1. WMoSe4 [P-6m2], holes: r2SCAN+SOC (remark: The undoped crystal's own electrons and holes change the coefficient by 10 μV/K or more up to 10¹⁸ per cm³ at 900 K, and the second set's often at heavier doping and lower temperature too. Those values hang on the gap, and on giving electrons and holes the same relaxation time. r2SCAN usually makes a gap too narrow. HSE06 gives these bands a gap of 1.27 eV) Seebeck coefficient at 600 K (doping 1e+18 per cm³) 608 μV/K, Seebeck coefficient at 600 K (doping 1e+19 per cm³) 410 μV/K, Seebeck coefficient at 600 K (doping 1e+20 per cm³) 216 μV/K, Seebeck coefficient at 600 K (doping 1e+21 per cm³) 61 μV/K
2. potassium bismuth fluoride (K₂BiF₅) [Pnma]: r2SCAN rms displacement along one axis at 0 K (K) 0.063 Å, rms displacement along one axis at 0 K (Bi) 0.035 Å, rms displacement along one axis at 0 K (F) 0.073 Å